Crystal, Symmetry, Case, Theory, Remark, Isotropic ²⁷Al HFCC [MHz], b(²⁷Al) = (A_∥ − A_iso)/2 [MHz]
wurtzite AlN, P6_3mc, "Li(Al)–Ga(Al) center, charge 0, spin 1, about Cs symmetry, nucleus: Al with 4 N at 1.87 to 1.91 Å, 4.62 Å from the atom with the most spin, mean of 2 alike", PBEsol on HSE06 geometries, the isotropic part lacks core polarization, -9.78, 0.44
theta-Al2O3, -, "Si(Al)–Hf(Al) center, charge -1, spin 1/2, on the Al site with 4 O at a mean 1.77 Å and the Al site with 6 O at a mean 1.93 Å, about Cs symmetry, nucleus: Al with 6 O at 1.82 to 2.03 Å, 4.59 Å from the atom with the most spin", HSE, the isotropic part lacks core polarization, 42.1, 1.93